At the RPBE on rescaled r2SCAN geometries level, a freestanding NW (wire axis ∥ [2-1-10], D = 0.58 nm) of hexagonal molybdenum phosphide (MoP) (P-6m2) (6 atoms per repeat, as Mo3P3) (remark: this method missed its lab check on elements' work functions) shows a work function of 4.15 eV.

At the rev-vdW-DF2//r2SCAN+rVV10 level, initially clean Cu(111) after adsorption of 18.2 N atoms per nm² (0.66 nm² cell) (remark: a rebuilt layer, which a real surface needn't reach; r2SCAN+rVV10 missed its lab check on level shifts) shows a work function of 5.02 eV and a work function change upon surface modification of -0.04 eV.

At the rev-vdW-DF2 level, F-covered Mo3Si(110) surface with Si termination (atomic F adlayer) (1.35 nm² cell) (remark: the surface itself rearranges; at best metastable in rev-vdW-DF2; may be far too high, as forms that rebuild the surface were set aside) shows a work function at an adsorbate density of 20.0 nm⁻² of 6.54 eV and a Δq_Bader per adsorbate (mean, negative for electron gain) at 20.0 nm⁻² of -0.82 e.

At the RPBE//r2SCAN+rVV10 level, initially bare NiSi(010), in the setting Pnma, whose b is the shortest axis, after adsorbing 3.5 Cl per nm² (1.13 nm² cell) (remark: the starting surface has a lower form) shows a work function of 5.09 eV and a work function change upon surface modification of 0.54 eV.

At the rev-vdW-DF2 level, an adlayer of atomic Cl on Mo(110) (1.12 nm² cell) shows a work function at an adsorbate density of 0.9 nm⁻² of 4.78 eV, a Δq_Bader per adsorbate (mean, negative for electron gain) at 0.9 nm⁻² of -0.60 e, a work function at an adsorbate density of 3.6 nm⁻² of 4.63 eV, a Δq_Bader per adsorbate (mean, negative for electron gain) at 3.6 nm⁻² of -0.61 e, a work function at an adsorbate density of 5.3 nm⁻² of 4.61 eV and a Δq_Bader per adsorbate (mean, negative for electron gain) at 5.3 nm⁻² of -0.59 e.

According to RPBE on rescaled r2SCAN geometries, a freestanding NW (wire axis ∥ [111], D = 0.57 nm) of cubic iridium (Ir) (Fm-3m) (12 atoms per repeat) (remark: this method missed its lab check on elements' work functions) has a work function of 4.89 eV.

At the rev-vdW-DF2//r2SCAN+rVV10 level, initially clean Pd(110) after adsorption of 1.2 Cl atoms per nm² (0.86 nm² cell) (remark: its electronic state is in doubt; r2SCAN+rVV10 missed its lab check on level shifts; r2SCAN+rVV10's magnetism here may be an artefact) shows a work function of 5.36 eV and a work function change upon surface modification of 0.32 eV.

According to r2SCAN+rVV10, a full inhibitor layer of butanethiol (bound by BuSH → C4H9S* + ½ H2) on clean TiN(100) surface (1.78 nm² cell, 5.6 molecules per nm²) (remark: its electronic state is in doubt) has a work function of 3.79 eV.

According to rev-vdW-DF2, a Me-amd adlayer on Ru(10-15) (1.69 nm² cell, Me-amd: N,N'-dimethylacetamidinate) (remark: a forced packing, past saturation) has a work function at an adsorbate density of 4.7 nm⁻² of 2.96 eV and a Δq_Bader per adsorbate (mean, negative for electron gain) at 4.7 nm⁻² of -0.47 e.

At the r2SCAN+rVV10 level, a full inhibitor layer of 3-hexyne (bound by hexyne → C6H9* + H*) on bare TiSi2(001) in the C54 phase (1.57 nm² cell, 2.6 molecules per nm²) (remark: the slab has a lower form) shows a work function of 3.11 eV.

According to rev-vdW-DF2, an adlayer of CH on Pt(111) (1.29 nm² cell) (remark: the surface itself rearranges) has a work function at an adsorbate density of 9.3 nm⁻² of 3.99 eV, a Δq_Bader per adsorbate (mean, negative for electron gain) at 9.3 nm⁻² of -0.19 e, a work function at an adsorbate density of 11.7 nm⁻² of 3.82 eV, a Δq_Bader per adsorbate (mean, negative for electron gain) at 11.7 nm⁻² of -0.20 e, a work function at an adsorbate density of 12.4 nm⁻² of 3.58 eV and a Δq_Bader per adsorbate (mean, negative for electron gain) at 12.4 nm⁻² of -0.20 e.

According to r2SCAN+rVV10, an inhibitor layer of C6H6 (bound by C6H6 → C6H5* + ½ H2) on W (110), bare (1.48 nm² cell, 0.7 molecules per nm²) has a work function of 4.45 eV.

According to rev-vdW-DF2, CO adlayer on the Co/Si-terminated CoSi2(110) surface (1.21 nm² cell) (remark: the surface itself rearranges; a forced packing, past saturation) has a work function at an adsorbate density of 13.2 nm⁻² of 6.13 eV and a Δq_Bader per adsorbate (mean, negative for electron gain) at 13.2 nm⁻² of -0.63 e.

According to r2SCAN+rVV10, the RuAl(110) surface carrying 23.9 adsorbed oxygen atoms per nm², with no adsorbates beforehand (1.00 nm² cell) (remark: a rebuilt layer, which a real surface needn't reach; r2SCAN+rVV10's magnetism here may be an artefact; this method missed its lab check on level shifts) has a work function of 4.54 eV and a work function change upon surface modification of -0.29 eV.

According to GGA-PBEsol, a self-supporting film (orientation (110), thickness 2.99 nm) of cubic cobalt aluminide (CoAl) (Pm-3m) (15 atomic layers) (remark: this method missed its lab check on elements' work functions) has a work function of 4.95 eV.

According to PBEsol on rescaled r2SCAN geometries, a freestanding NW (wire axis ∥ [111], D = 1.06 nm) of cubic rhodium (Rh) (Fm-3m) (42 atoms per repeat) (remark: this method missed its lab check on elements' work functions) has a work function of 4.73 eV.

According to rev-vdW-DF2, an adlayer of atomic Cl on Ni(111) (0.85 nm² cell) (remark: lies above a mixture of thinner and denser layers in rev-vdW-DF2) has a work function at an adsorbate density of 11.8 nm⁻² of 6.07 eV and a Δq_Bader per adsorbate (mean, negative for electron gain) at 11.8 nm⁻² of -0.36 e.

At the RPBE on rescaled r2SCAN geometries level, a freestanding NW (wire axis ∥ [110], D = 1 nm) of cubic aluminum (Al) (Fm-3m) (14 atoms per repeat) (remark: this method missed its lab check on elements' work functions) shows a work function of 3.92 eV.

At the rev-vdW-DF2 level, an adlayer of atomic Si on Si-terminated HfSi(210) (axes b < c < a) (1.07 nm² cell) (remark: lies above a mixture of thinner and denser layers in rev-vdW-DF2) shows a work function at an adsorbate density of 3.7 nm⁻² of 4.72 eV, a Δq_Bader per adsorbate (mean, negative for electron gain) at 3.7 nm⁻² of -0.25 e, a work function at an adsorbate density of 5.6 nm⁻² of 5.07 eV, a Δq_Bader per adsorbate (mean, negative for electron gain) at 5.6 nm⁻² of -0.26 e, a work function at an adsorbate density of 7.5 nm⁻² of 4.82 eV and a Δq_Bader per adsorbate (mean, negative for electron gain) at 7.5 nm⁻² of -0.22 e.

At the rev-vdW-DF2 level, an adlayer of CH on the Al termination of Al3Ti(110) (1.4 nm² cell) shows a work function at an adsorbate density of 0.7 nm⁻² of 4.23 eV, a Δq_Bader per adsorbate (mean, negative for electron gain) at 0.7 nm⁻² of -1.83 e, a work function at an adsorbate density of 2.1 nm⁻² of 4.17 eV, a Δq_Bader per adsorbate (mean, negative for electron gain) at 2.1 nm⁻² of -1.84 e, a work function at an adsorbate density of 4.3 nm⁻² of 4.03 eV and a work function at an adsorbate density of 6.4 nm⁻² of 3.95 eV.

According to r²SCAN, a self-supporting film (orientation (110), thickness 1.13 nm) of tetragonal molybdenum disilicide (MoSi2) (I4/mmm) (5 atomic layers, with 5.6 F atoms/nm² adsorbed in an ordered layer on the top face) (remark: this method missed its lab check on elements' work functions) has a WF (avg. of top and bottom faces) of 4.82 eV.

According to rev-vdW-DF2, an adlayer of SiF on the Si termination of Mo5Si3(110) (1.01 nm² cell) (remark: at best metastable in rev-vdW-DF2) has a work function at an adsorbate density of 10.9 nm⁻² of 6.32 eV, a Δq_Bader per adsorbate (mean, negative for electron gain) at 10.9 nm⁻² of -0.02 e, a work function at an adsorbate density of 12.9 nm⁻² of 6.70 eV and a Δq_Bader per adsorbate (mean, negative for electron gain) at 12.9 nm⁻² of 0.00 e.